Calculated properties

Within r2SCAN with HSE06 band edges, hexagonal Cs3B6H12Se4Br in P63mc (remark: only lower bounds) is found to have a p-type limit of E_F − E_V of 1.09 eV and an n-type Fermi-level limit below the conduction band edge of 2.99 eV.
Within r2SCAN with HSE06 band edges, dysprosium on the platinum site in rhombohedral PtZnF6 in R-3 (remark: further charges may be stable) is found to have a number of unpaired non-4f electrons (q = 0) of 1 and a number of unpaired non-4f electrons (q = -1) of 0.00.
Within r2SCAN meta-GGA, a neutral Si vacancy in CaFeIrSi2 in I-4m2 (Si-rich) is found to have an unrelaxed formation energy E_f of 3.18 eV and a ΔM_net of 0.5 μ_B.
The (110) surface plane of orthorhombic In2Te2S in Imm2 (Te termination above In, from the bulk band edges) was studied in HSE06 hybrid DFT, where its electron affinity (EA) equals 4.4 eV.
Within r2SCAN meta-GGA, the (111) surface of FeCo3 in Fm-3m (ending in half a plane of Fe over Co) is found to have a work function φ of 4.2 eV.
Within r2SCAN meta-GGA, a chemically disordered alloy of Nb3Se3S in P63/m is found to have an E_mix of 7.4 meV/atom, a regular-solution coefficient of the mixing energy of 0.069 eV per shared site, a mass density of 6.08 g cm⁻³ and an excess volume relative to Vegard's law of 0.1 %.
Within r2SCAN meta-GGA, the (010) surface plane of orthorhombic Rh3Y2Ge5 in Ibam (Ge termination above Rh) is found to have an average surface stress (f_xx + f_yy)/2 (positive in tension) of 1.2 N/m.
Within HSE06 hybrid DFT, the (001) surface plane of orthorhombic Al2SrS4 in Fddd (half a layer of Sr termination above S, from the bulk band edges) is found to have an electron affinity (EA) of 0.3 eV.